Simulation summary

According to LAK on r²SCAN geometries, an O atom (bonded to 1 In, 1 Ga and 1 Zn; 2.61 Å from the defect) at an O vacancy (charge +2; the missing O was bonded to 1 In, 2 Ga and 1 Zn; nearest metals In at 2.3 Å, Zn at 2.4 Å, Ga at 2.6 Å, Ga at 2.7 Å and Ga at 3.1 Å) in amorphous oxide with a metal composition of In:Ga:Zn = 3:2:1 (remark: such values missed their lab check; a learned potential made the glass) has a ¹⁷O C_Q of 2.56 MHz. At the harmonic transition-state theory on RPBE//rev-vdW-DF2 level, the elementary step AlH2I* + * → AlHI* + H* on Ni2Al3(10-11) with Al termination shows a log10 of the forward rate constant in s⁻¹ at 200 °C of 9.5, a log10 of the forward rate constant in s⁻¹ at 300 °C of 10.0, a log10 of the forward rate constant in s⁻¹ at 400 °C of 10.5, a log10 of the reverse rate coefficient in s⁻¹ per surface site at 300 °C, for unit coverages of the reacting species of 8.6 and a base-10 logarithm of the reactive sticking coefficient at 300 °C of 0.0. According to r2SCAN, an Ti atom dissolved interstitially in amorphous LaAlO3 (charge +4, mean over cells' lowest sites) (remark: a learned potential made the glass) has a Bader charge of Ti of 2.29 e and a M_tot of 0.0 μB. At the DD-PBE0 on HSE06 geometries level, the Y_Al–Y_Al complex in α-aluminium oxide (space group R-3c, No. 167) (charge -1, spin 1/2, about C1 symmetry, nucleus: Y with 7 O at 2.09 to 3.02 Å, part of the defect, 3.25 Å from the atom with the most spin) shows a Voronoi spin population of the atom of 0.257 electrons. According to LDA on r²SCAN+rVV10 geometries, an unsupported (011) nanosheet comprising 8 cationic layers of orthorhombic Pca21-Hf0.5Zr0.5O2 (polar axis c, Hf and Zr in alternate planes, 1×2 cell, with 1 × (OH⁻ added on the positive face and H⁺ added on the negative face) per 75 Å² cell) (remark: not checked against measurements; includes the effect of the field from its faces' net charge; the bare film is only metastable) has a reaction energy relative to the bare film per pair of charges added to the surfaces, with uptake of H2O (negative if favorable) of -3.180 eV. According to r²SCAN with semicore states, an O atom (bonded to 2 In and 1 Ga at 1.80 to 2.24 Å) in amorphous In-Ga oxide (In:Ga = 1:1) (defect-free, quenched sample 7) (remark: such values missed their lab check; a learned potential made the glass) has a ¹⁷O C_Q of 4.75 MHz. At the HSE06 level, Ag_i in calcium difluoride (space group Fm-3m, No. 225) (remark: a lower state may be missing; the guest may have taken a host atom's site; less sure for a partly filled d or f shell; the host's gap may be too narrow; this method missed its lab check) shows a (+/-) CTL above the VBM of 7.47 eV and a (+/-) CTL below the CBM of 1.97 eV. At the rev-vdW-DF2//r²SCAN+rVV10 level, the reaction NMe2* → NMe* + CH3* (ligand's decomposition on a metal; following HNMe2 → NMe2* + H) on bare Rh(111) facet (0.99 nm² cell) (remark: not checked against measurements; its electronic state is in doubt; r2SCAN+rVV10's magnetism here may be an artefact) shows an energy of reaction of -0.12 eV and a ΔE to the best-site product found of -0.35 eV. According to r2SCAN, an O atom (bonded to 1 Ga and 2 Zn; 3.22 Å from the defect) at an O vacancy (charge +2; the missing O was bonded to 1 Ga and 2 Zn; nearest metals Zn at 2.4 Å, Ga at 2.4 Å, Zn at 3.0 Å, Zn at 3.2 Å and Zn at 3.5 Å) in non-crystalline Ga-Zn oxide of metal composition Ga:Zn = 1:2 (remark: such values missed their lab check; a learned potential made the glass) has a ¹⁷O C_Q of 5.14 MHz and an electric field gradient asymmetry parameter of 0.73. At the r²SCAN on HSE06 geometries level, Ca on Al's site next to interstitial H in wurtzite AlN (space group P63mc) (charge -1, spin 1/2, about Cs symmetry, nucleus: Al with 4 N at 1.82 to 1.91 Å, 3.91 Å from the atom with the most spin, mean of 2 alike) (remark: this charge is never the stable one) shows a ²⁷Al CQ of -4.03 MHz and a Voronoi spin population of the atom of 0.016 electrons. At the r2SCAN level, an interstitial Ag atom in phosphosilicate glass with P/Si ratio 1/8 (charge +2, mean over cells' lowest sites) (remark: the glass is a bond-switching model; charge or spin leaves the guest in some cells) shows a Bader charge of Ag of 1.06 e and a M_tot of 0.9 μB. According to G0W0@ωB97X-D3(BJ)//ωB97X-D3(BJ), gaseous V(NtBu)Br3 (name: tribromo(tert-butylimido)vanadium) (remark: not checked against measurements) has a negative of the energy of occupied level 1 relative to vacuum, counted from the highest, degenerate levels grouped of 9.9 eV, a negative of the energy of occupied level 2 relative to vacuum, counted from the highest, degenerate levels grouped of 10.1 eV, a negative of the energy of occupied level 3 relative to vacuum, counted from the highest, degenerate levels grouped of 11.1 eV, a negative of the energy of occupied level 4 relative to vacuum, counted from the highest, degenerate levels grouped of 11.2 eV, a negative of the energy of occupied level 5 relative to vacuum, counted from the highest, degenerate levels grouped of 11.7 eV and a negative of the energy of occupied level 6 relative to vacuum, counted from the highest, degenerate levels grouped of 12.0 eV. At the r2SCAN level, c-BN:Sn (F-43m) with Sn_B on 3.12% of B sites, 2.7×10²¹ cm⁻³ (periodic array of neutral dopants, at the undoped r2SCAN lattice, no spin-orbit coupling) (remark: not checked against measurements) shows an εF − εc of 0.680 eV. According to r²SCAN ΔSCF, a Ga atom (with a share of the trapped electrons; neighbours O at 1.85, 2.00 and 2.00 Å; nearest metal In at 2.67 Å; 3.93 Å from the defect) at interstitial H (charge -1; as a hydroxyl; nearest metals Zn at 2.5 Å, Zn at 2.6 Å, Zn at 2.6 Å, Zn at 2.6 Å and In at 2.7 Å) in amorphous oxide with a metal composition of In:Ga:Zn = 1:1:2 (remark: not checked against measurements; a learned potential made the glass; it may ionize in a larger cell; metals trap two of the electrons, and in HSE06 such forms are almost never as stable as charge +1; includes a lasting rearrangement of the glass; without the cell's charged background, about 0.2 eV higher per unit of positive charge) has a core-electron binding energy shift ΔCEBE of Ga 2p from the Ga mean in the defect-free film of -0.58 eV. According to rev-vdW-DF2, the dissociation of adsorbed SiH3Cl into adsorbed SiH2Cl and H on the F-covered, Si-terminated TaSi2(10-12) surface (15.7 F nm⁻²) (1.53 nm² cell) (remark: the layer has a lower arrangement that the search missed; the surface itself rearranges; counts from the reactant's rearranged layer; the top may be too high, as its layer is in a higher form than the reactant's; the search may have missed a lower arrangement of the layer; may include a further rebuilding of the surface; the saddle is mainly another motion than the bond's breaking) has a TS Si···H distance (bond cleavage) of 1.58 Å, an imaginary frequency of the transition state (magnitude, rigid slab) of 53 cm⁻¹, a q_ads(TS), net Bader charge of 0.05 e and a zero-point energy contribution to the forward activation barrier of -0.01 eV. According to PBEsol, the band of the bend of CH bonded to two C and Hf (mixed with the C-C stretch of CH bonded to two C and Hf; C-C stretch of CH3 bonded to C; the highest in wavenumber of 5 such; one mode per cell) at the reacting site after the step N-H* + Hf(MeCp)2Me(OMe) → N-Hf(MeCp)2(OMe)* + CH4 on β-phase Si3N4 (0001) surface with areal densities of 6.0 NH2/nm² and 6.0 NH/nm² (1.5 nm² cell) (remark: not checked against measurements; the product may have lower forms) has an absolute IR intensity A per cell (E-field perpendicular to the surface) of 1.0 km/mol.